Compound & Space group & System & Functional & Remark & Result \\
\hline
isolated slab of 6 cation layers cleaved from bulk rutile GeO2 (P42/mnm) along the (110) plane & - & 2×1 cell, bare, doped with 1 Hf for Ge per 36 Å² cell, dopants in the outermost cation layer & PBEsol on r²SCAN+rVV10 geometries & the same calculation in r2SCAN+rVV10 missed its lab check & segregation energy from the film's middle (negative if favorable) -0.176 eV per Hf \\
antipolar Pbca phase of ZrO2 with Al and Ta substituted on 6.25% and 6.25% of the cation sites, respectively & - & clamped to the polar phase's (001) plane at 0% biaxial strain, in its own lowest orientation, one quasi-random Zr28Al2Ta2O64 cell & HSE06 on r²SCAN+rVV10 geometries & not checked against measurements & computed VBM–CBM gap (counting any defect levels) 5.18 eV \\
corundum (Al2O3) & - & Hf_Al–Mg_Al complex, charge -1, spin 1/2, about C3 symmetry & DD-PBE0 on HSE06 geometries & - & total aluminum spin population 0.03 electrons; total hafnium spin population 0.63 electrons; total magnesium spin population 0.01 electrons; total oxygen spin population 0.32 electrons \\
(111) surface of germanium with one H atop every top-layer Ge atom & - & etch step (*Ge)GeH3 + H(g) → *Ge• + GeH4(g) (H• breaking the last Ge-Ge back bond), 1.25 nm² cell & HSE06-D3(BJ)//r²SCAN+rVV10 & not checked against measurements & overall reaction energy, separated reactants to separated products -0.83 eV; ΔE_rxn (separated reactants → adsorbed products, before desorption) -1.11 eV; E_des of the gaseous product 0.28 eV \\
amorphous phase of In-Ga-Zn-O with 1:3:6 cation stoichiometry & - & O atom (bonded to 1 Ga and 2 Zn; 3.78 Å from the defect) at interstitial H (charge +1; as a hydroxyl; nearest metals Zn at 2.5 Å, Ga at 2.7 Å, In at 2.8 Å, Zn at 3.0 Å and Zn at 3.1 Å) & LAK on r²SCAN geometries & such values missed their lab check; a learned potential made the glass & ¹⁷O quadrupole coupling C_Q (eQV_zz/h) 4.75 MHz \\
NH2 on the clean rutile GeO2(110) surface & - & coverage 0.93 per nm², intact & r²SCAN+rVV10 & not checked against measurements; depends on the slab's thickness & adsorption energy, defined as E(adsorbate/surface) − E(surface) − E(free adsorbate) -1.70 eV \\
amorphous In-Ga-O with In:Ga = 1:5 & - & O atom (neighbours Ga at 1.93 Å (which has 6 O), In at 2.04 Å (6 O), In at 2.13 Å (5 O)), defect-free, quenched sample 7, 1 eV broadening, energy scale calibrated to ZnO's measured peak & LAK with a full core hole on r²SCAN geometries & such values missed their lab check; a learned potential made the glass & O K-edge XANES onset energy at σ = 0.25 Mb 531.17 eV; centroid energy of the O K-edge absorption spectrum between 528 and 548 eV 538.65 eV; location of the 1st of 4 maxima in the O K-edge absorption cross-section 532.6 eV; hν at the 2nd of 4 O K-edge absorption maxima 535.5 eV; O K-edge absorption peak energy (3rd of 4 peaks) 539.6 eV; position of the 4th of 4 absorption peaks at the O K edge 545.5 eV \\
SiH4 adsorbate on the Si termination of TaSi2(10-12) with an existing CH3 adlayer (7.9 CH3 nm⁻²) & - & 1.53 nm² cell & RPBE//rev-vdW-DF2 & the same calculation in rev-vdW-DF2 missed its lab check on clean surfaces; the surface itself rearranges; the layer rearranges into a higher form than its reference, and a lower one may exist; it may split as it lands; the layer has a lower arrangement that the search missed & energy of adsorption (negative = exothermic) 0.22 eV \\
the reaction CH2CHCHCH2* → CH2CHCHCH* + H* on Hf/N-terminated HfN(100) & - & - & rev-vdW-DF2 & this method missed its lab check & forward barrier Ea,fwd, referenced to the adsorbed reactant 1.70 eV; Ea,app (from the gas-phase reactant) -0.67 eV \\
Al3Ru2 & I4/mmm & Pt_Al, the lowest of the inequivalent sites, rich limits set by the pure elements or spontaneous vacancies, ignoring other compounds & RPBE on r²SCAN geometries & not checked against measurements & solution energy of Pt under Ru-rich conditions, relative to bulk Pt 0.20 eV; solution energy of Pt under Al-rich conditions, relative to bulk Pt 1.32 eV \\
AlN, layered hexagonal, buckling suppressed by constraint, cation-site dopants Be (25%) and Ge (25%) & - & stress-free, one quasi-random Al24Be12Ge12N48 cell & HSE06 on r²SCAN+rVV10 geometries & not checked against measurements & energy difference from the wurtzite phase, E − E_wurtzite 373.9 meV per formula unit \\
tetragonal MoB & - & averaged over orientations, single crystal with fully diffuse surfaces & r²SCAN + a Boltzmann size-effect model & not checked against measurements; its bulk resistivity comes from a calculation that missed its lab check & electrical resistivity as a 5 nm thin film at 295 K 23.8 μΩ-cm; electrical resistivity as a 10 nm thin film at 295 K 18.6 μΩ-cm; electrical resistivity as a 20 nm thin film at 295 K 15.9 μΩ-cm; electrical resistivity as a 50 nm thin film at 295 K 14.4 μΩ-cm \\
O-vacancy center near the interface of a nitrided SiO2 gate dielectric on polar-oriented 4H-SiC & - & 0.4 Å into the amorphous SiO2 from interface 1, the Si face, (0001), of 4H-SiC against nitrided SiO2, total charge 0, reaction: Si-Si + NH3 → Si-NH2 + H-Si & r²SCAN+rVV10 & one path at one site in one model; an end point may not be fully relaxed; may include a change elsewhere in the stack; not checked against measurements & energy of the transition state relative to the final state 1.34 eV \\
4H-SiC & P63mc & Mg on Si's site next to P on C's site, 4H polytype, charge +2, C3v symmetry, atom: the defect's Mg, with 4 C and 1 P as neighbours & DFT (r2SCAN) & the ground state's spin is unsure & on-site force constant along the stiffest axis (all other atoms fixed) 12.8 eV/Å²; on-site force constant along the intermediate principal axis (all other atoms fixed) 12.6 eV/Å²; lowest eigenvalue of the single-atom Hessian (all other atoms frozen) 12.0 eV/Å² \\
cubic Y2O3 & - & Zn_Y, charge +1, spin 1, on the Y site with 6 O at a mean 2.28 Å, about C2 symmetry & hybrid DFT (HSE06) & a lower, rearranged state exists & total oxygen spin population 2.06 electrons; total yttrium spin population -0.05 electrons; total zinc spin population -0.01 electrons \\
the reaction MoCp2* → Mo(Cp)* + (Cp)* on Si-terminated Mo5Si3(110) & - & - & rev-vdW-DF2 & this method puts whole depositions too far uphill & ΔEr (each adsorbed species calculated separately) -0.50 eV \\
gas-phase dissociative electron attachment e⁻ + NiCl2(NCMe) → NiCl(NCMe)⁻ (rearranged) + Cl & - & NCMe: acetonitrile & r²SCAN-D4//ωB97X-D3(BJ) & not checked against measurements; the double hybrid and the other functionals disagree & 0 K thermochemical threshold energy 1.47 eV \\
gas-phase dissociative ionization e⁻ + La(NH2)(NEtMe)2 → La(NH2)(NEtMe) + NEtMe⁺ (rearranged) + 2 e⁻ & - & - & ωB97M-V//ωB97X-D3(BJ) & not checked against measurements & 0 K thermochemical threshold energy 8.69 eV \\
Ni(acac)2/purge/AlCl3/purge/H2/purge sequence for thermal ALD of NiAl on Al/Ni-terminated NiAl(110) & - & doses: 10 Pa for 2 s then 100 Pa for 10 s then 100 Pa for 10 s, with 5 s purges, acac: acetylacetonate & a mean-field microkinetic model on rev-vdW-DF2 (worse than guessing on published processes) & this model missed its lab check; the model has no sink for the precursor's carbon, so any that stays limits growth; saturation is unsure, as dense layers rebuild the surface; no growth of NiAl, with solid Al2O3 favoured; that may be false, as this functional puts deposition too far uphill & net Al loading per cycle at T = 300 °C 0.022 atoms/nm² \\
amorphous In-Ga-O with In:Ga = 1:1 & - & O atom (bonded to 1 In and 2 Ga; 3.56 Å from the defect) at interstitial H (charge +1; as a hydroxyl; nearest metals Ga at 2.4 Å, Ga at 2.4 Å, In at 2.8 Å, In at 2.9 Å and Ga at 3.0 Å) & DFT (r2SCAN) & not checked against measurements; a learned potential made the glass; includes a lasting rearrangement of the glass; without the cell's charged background, about 0.2 eV higher per unit of positive charge; with the core hole its sign may differ & initial-state oxygen 1s core-electron binding energy minus its mean value in the film without defects -0.04 eV; O 1s BE shift (initial state only, same atom, defective minus pristine) 0.12 eV \\
Si(100)-(2×1):H with one H per dimer atom & - & etch step (*Si)2(*SiH)CH + H2O2(g) → (*Si)(*SiH)CH(OH) + *Si(OH) (H2O2 breaking the C-Si back bond; C in place of the reacting Si atom), 1.18 nm² cell & r²SCAN+rVV10 & - & change in supercell dipole along the outward surface normal, from the pre-reaction surface to the post-reaction surface free of gaseous products 0.14 e Å \\
AlOs & Pm-3m & Ni diffusing by the vacancy mechanism, on Al's site, paired with a vacancy of Al, rich limits set by the pure elements or spontaneous vacancies, ignoring other compounds & DFT (r2SCAN) & this method missed its lab check; an upper bound; diffusion in real samples may be far faster & Q with thermal equilibrium vacancies (Os-rich limit) 6.13 eV; Q with thermal equilibrium vacancies (Al-rich limit) 7.02 eV \\
gas-phase oxidative-addition pathway from IrCl3 + SiH2Cl2 to Ir(SiH2Cl)Cl4 & - & - & PW6B95-D3(BJ)//ωB97X-D3(BJ) & the same calculation in ωB97M-V missed its lab check on activation energies; strong spin-orbit coupling is left out & TS enthalpy relative to isolated reactants (triplet surface, T = 298 K) -14.8 kJ mol⁻¹ \\
monoclinic HfO2 & - & Si_Hf–Sn_Hf complex, charge -1, spin 1/2, about C1 symmetry & DD-PBE0 on HSE06 geometries & this charge is never the stable one & total hafnium spin population 0.05 electrons; total oxygen spin population 0.53 electrons; total silicon spin population 0.01 electrons; total tin spin population 0.41 electrons \\
reaction Rh(C2H4)2(Cp)* → Rh(cyclo[CCHCHCHCH])(C2H4)2* + H* on Rh(211) precovered with 1.7 (Cp) per nm² & - & 1.78 nm² cell & rev-vdW-DF2 & this method missed its lab check on clean surfaces' barriers; the layer rearranges into a higher form than its reference, and a lower one may exist; the search may have missed a lower arrangement of the layer; the clean surface was searched harder than the layer; the clean surface's value is doubtful & difference in gas-referenced transition-state energy between the covered and clean surfaces (covered − clean) 0.64 eV \\
amorphous phase of In-Ga-Zn-O with 4:2:3 cation stoichiometry & - & In atom (bonded to 5 O; 3.83 Å from the defect) at interstitial H (charge -1; as a hydroxyl; nearest metals Zn at 2.4 Å, In at 2.7 Å, In at 2.8 Å, In at 2.8 Å and Ga at 3.4 Å) & HSE06 on r²SCAN geometries & such values missed their lab check, which had only other elements; a learned potential made the glass; it may ionize in a larger cell; metals trap two of the electrons, and in HSE06 such forms are almost never as stable as charge +1; includes a lasting rearrangement of the glass & ¹¹⁵In C_Q 179 MHz \\
gaseous As(SMe)3 & - & name: tris(methanethiolato)arsine & B2GP-PLYP-D3(BJ)//ωB97X-D3(BJ) & not checked against measurements & first vertical ionization energy 8.34 eV; adiabatic ionization energy (AIE) 8.01 eV; EA_ad 0.39 eV; anion VDE 1.55 eV \\
SiH3N(CH3)2 adsorbed on Si-terminated IrSi(011) (axes b < a < c) precovered with 3.8 N(CH3)2 per nm² & - & 1.57 nm² cell & r²SCAN+rVV10//rev-vdW-DF2 & the same calculation in rev-vdW-DF2 missed its lab check on clean surfaces; the layer rearranges into a higher form than its reference, and a lower one may exist; it may split as it lands & energy of adsorption (negative = exothermic) -0.78 eV \\
ZB GaAs & - & B_Ga–Sn_Ga complex, charge +1, atom: B with 4 As at 2.16 to 2.17 Å, part of the defect & r²SCAN ΔSCF & such values missed their lab check, which had only other elements; one k-point can split like atoms by about 0.3 eV & B 1s BE shift referenced to the boron-on-gallium defect with charge 0 0.26 eV; initial-state contribution to the B 1s core-level shift relative to substitutional B on the Ga site in charge state 0 0.26 eV; B 1s XPS shift due to final-state effects (referenced to boron substituting for gallium in the 0 charge state) 0.00 eV \\
O_i near the amorphous SiO2/amorphous InGaZnO4 interface, model 2 & - & 0.4 Å into the amorphous SiO2 from interface 2, bonded to 2 O at charge +2, bonded to 1 Si + 2 Zn at charge -2 & HISS & one site in one model; includes a wider rearrangement of the stack; the defect moves or rebonds away from this site; not converged with the cell's size; the same calculation in HSE06 missed its lab check & effective correlation energy U_eff at charge state -1 0.39 eV \\
amorphous In-Zn-O with In:Zn = 2:1 & - & O atom (bonded to 4 In; 3.16 Å from the defect) at interstitial H (charge +1; as a hydroxyl; nearest metals Zn at 2.4 Å, Zn at 2.6 Å, In at 2.7 Å, In at 2.9 Å and In at 2.9 Å) & DFT (r2SCAN) & such values missed their lab check; a learned potential made the glass & ¹⁷O quadrupole coupling C_Q (eQV_zz/h) -2.83 MHz; ηQ 0.62 \\
beta-Ga2O3 & C2/m & interstitial H next to interstitial O, net spin 1 μB at charge 0 and 0 μB at charge -1, in a metastable form at charge -1 & hybrid DFT (HSE06) & one charge is never the lowest (negative U); such energies were too low in their lab check & vertical photoionization energy for electron emission from charge state -1 3.47 eV \\